Crystal & Space group & Case & Functional & Remark & Surface energy per unit area [J/m2] \\
\hline
(101) MnNb5 surface & P4/mmm & t_film = 9.1 Å & r²SCAN & - & 2.6 \\
(110) In2Ag2Au7 surface & C2/m & t_film = 18.6 Å & BLYP & doubtful: it includes the strain energy of another functional's geometry & 0.4 \\